compound	symmetry	case	theory	work function φ [eV]
Ni2Ge	P63/mmc	(11-20) face, film thickness 6.0 Å	DFT (PBEsol)	4.90